{"formula": "Na2InPb", "sg": "F-43m", "xc": "LDA", "formation enthalpy [eV/atom]": -0.15}
{"formula": "BaSr2In3Sn3H3", "sg": "R3", "xc": "LDA", "formation enthalpy [eV/atom]": -0.52}
{"formula": "Au₃Zn₂Al", "sg": "Cmmm", "xc": "r²SCAN", "formation enthalpy [eV/atom]": -0.25}
{"formula": "Hf₃SiC", "sg": "Pm3̄m", "xc": "AM05", "formation enthalpy [eV/atom]": -0.45}
{"formula": "RhAl₃", "sg": "Pm3̄m", "xc": "PET-OMat-S (machine-learned potential)", "formation enthalpy [eV/atom]": -0.50}
{"formula": "Li₂HfZnIn₂", "sg": "I4mm", "xc": "r2SCAN+SOC", "formation enthalpy [eV/atom]": -0.26}
{"formula": "sodium lanthanum sulfide", "sg": "R3̄m", "xc": "PBEsol+D3(BJ)", "formation enthalpy [eV/atom]": -1.98}
{"formula": "CaRu₂Al₃", "sg": "P4/mmm", "xc": "GGA-PBEsol", "formation enthalpy [eV/atom]": -0.48}